Calculated properties

Within r²SCAN + T-matrix and Boltzmann transport, the Co(Ga) defect in gallium antimonide (q = -1, S = 3/2, without phonon–carrier scattering, n_def = 1×10²⁰ cm⁻³) (remark: this method missed its lab check on dopants that give free carriers; the defect's scattering is probably a little low; leaves out scattering by the defect's spin or reorientation) is found to have a lattice thermal conductivity at 200 K of 43.7 W/(m K), a lattice thermal conductivity at 400 K of 21.8 W/(m K) and a lattice thermal conductivity at 600 K of 13.9 W/(m K).